{"formula": "monoclinic Ni3Ge4", "sg": "C2/m, monoclinic", "case": "(001) facet, 14.0 Å film", "xc": "LDA", "D(E) averaged from about 0.2 eV below to about 0.2 eV above E_F [states/eV per atom]": 0.544}
{"formula": "tetragonal Cu3Pt4W", "sg": "I4/mmm, tetragonal", "case": "(100) facet, 7.8 Å film", "xc": "BEEF-vdW", "D(E) averaged from about 0.2 eV below to about 0.2 eV above E_F [states/eV per atom]": 0.721}
{"formula": "MnCr2", "case": "(0001) film, about 12 Å thick ({111} on the underlying cubic axes), with W for the outermost Cr", "xc": "MS1", "remark": "doubtful", "D(E) averaged from about 0.2 eV below to about 0.2 eV above E_F [states/eV per atom]": 0.586, "degree of spin polarisation around E_F [%]": 28.37, "max. atomic spin moment m_s [μB]": 2.186}
{"formula": "cubic AlCuPtMn", "sg": "F-43m, cubic", "xc": "PBEsol", "D(E) averaged from about 0.2 eV below to about 0.2 eV above E_F [states/eV per atom]": 0.486, "⟨v_F⟩ [10⁵ m/s]": 5.478, "degree of spin polarisation around E_F [%]": -26.48, "Hill-averaged shear modulus G_H [GPa]": 36.06, "E_Hill [GPa]": 100.9, "stiffness matrix element C11 [GPa]": 171.8}
{"formula": "tetragonal Zn3AuIr2", "sg": "P4/mmm, tetragonal", "xc": "PBEsol", "D(E) averaged from about 0.2 eV below to about 0.2 eV above E_F [states/eV per atom]": 0.297}
{"formula": "Zr3TiAs4", "sg": "P3m1", "case": "(11-20) surface, 5.6 Å film", "xc": "LDA", "D(E) averaged from about 0.2 eV below to about 0.2 eV above E_F [states/eV per atom]": 0.552}
{"formula": "rhombohedral AlZr2N", "sg": "R-3m, rhombohedral", "case": "(11-20) facet, 4.8 Å film", "xc": "optB88-vdW", "D(E) averaged from about 0.2 eV below to about 0.2 eV above E_F [states/eV per atom]": 0.486}
{"formula": "monoclinic VZrTe4", "sg": "P2/m, monoclinic", "case": "sheet, 1 layer", "xc": "LDA", "remark": "doubtful", "D(E) averaged from about 0.2 eV below to about 0.2 eV above E_F [states/eV per atom]": 0.643, "degree of spin polarisation around E_F [%]": 66.76}
{"formula": "triclinic Bi2HgSn2", "sg": "P-1, triclinic", "case": "(100) facet, 8.8 Å film", "xc": "LDA", "remark": "doubtful", "D(E) averaged from about 0.2 eV below to about 0.2 eV above E_F [states/eV per atom]": 0.463}
{"formula": "CeGa2", "sg": "P6/mmm", "case": "(11-20) surface, 6.3 Å film", "xc": "HSE06", "D(E) averaged from about 0.2 eV below to about 0.2 eV above E_F [states/eV per atom]": 0.627, "degree of spin polarisation around E_F [%]": 13.12, "max. atomic spin moment m_s [μB]": 1.071}
{"formula": "hexagonal ZnCu3Ca2", "sg": "P63/mmc, hexagonal", "case": "(10-10) facet, 9.2 Å film", "xc": "r2SCAN", "remark": "doubtful", "D(E) averaged from about 0.2 eV below to about 0.2 eV above E_F [states/eV per atom]": 0.516}
{"formula": "orthorhombic In2CuLa", "sg": "Cmcm, orthorhombic", "case": "(001) facet, 10.9 Å film", "xc": "r²SCAN+SOC", "D(E) averaged from about 0.2 eV below to about 0.2 eV above E_F [states/eV per atom]": 0.607}